Computed values

r²SCAN run on Gd2FeN3 in Immm, (011) surface finished: surface energy γ = 1.8 J/m2